formula  symmetry  functional  formation energy [eV atom⁻¹]  experiment
monoclinic Cr<sub>2</sub>FeLiO<sub>8</sub>  C2/m  r2SCAN+U  -1.77  -
Fe3Cr3O8  R-3m  r2SCAN meta-GGA  -2.01  -
rhombohedral Hf<sub>2</sub>SiTe<sub>2</sub>  R-3m  r2SCAN meta-GGA  -0.83  -
lanthanum chromate(V) (LaCrO4)  I41/amd, tetragonal  r2SCAN meta-GGA  -2.83  -
rhombohedral FLuS  R-3m  r2SCAN meta-GGA  -3.23  -
cubic CoGeMnRh  F-43m  DFT (PBE)  -0.29  -
tetragonal FeRuSiZn  I-4m2  r2SCAN meta-GGA  -0.18  -
TiIBr2  Cmcm  r2SCAN+U+rVV10  -1.22  -
monoclinic BrCdS<sub>2</sub>Sb  C2/m  r2SCAN+rVV10  -0.65  -
tetragonal Al<sub>2</sub>Nb  I4<sub>1</sub>/amd  r2SCAN meta-GGA  -0.41  -
trigonal As<sub>2</sub>Cu<sub>2</sub>LiY  P-3m1  r2SCAN meta-GGA  -0.82  -
triclinic ordered PdBr<sub>0.5</sub>Cl<sub>1.5</sub>  P1  r2SCAN+rVV10  -0.60  -
tetragonal AsEuPt  I4<sub>1</sub>md  r2SCAN meta-GGA  -1.24  -
tetragonal As<sub>2</sub>BaCd<sub>2</sub>  I4/mmm  r2SCAN+rVV10  -0.75  -
monoclinic F<sub>4</sub>LiMn  P2<sub>1</sub>/c  r2SCAN+rVV10  -3.01  -
orthorhombic B<sub>10</sub>Mg<sub>3</sub>Re<sub>2</sub>  Cmmm  DFT (PBE)  -0.16  -
orthorhombic Ba<sub>2</sub>MgP<sub>2</sub>  Ibam  DFT (PBE)  -1.02  -
tetragonal AsCuMn  -  r2SCAN meta-GGA  -0.24  -
CaWO4  I41/amd  r2SCAN meta-GGA  -2.82  CaWO4 (I41/a): formation enthalpy = -392.5 kcal/mol (298 K)
hexagonal CaPbSr  P-62m  r2SCAN meta-GGA  -0.73  -
orthorhombic B<sub>3</sub>IrMoRh<sub>5</sub>  Cmc2<sub>1</sub>  r2SCAN meta-GGA  -0.31  -
hexagonal AsLiYb  P6<sub>3</sub>/mmc  DFT (PBE)  -0.99  -
Na2Pd2In  C2/c  r2SCAN meta-GGA  -0.27  -
monoclinic As<sub>2</sub>Ba<sub>2</sub>Co  C2/m  r2SCAN+rVV10  -0.93  -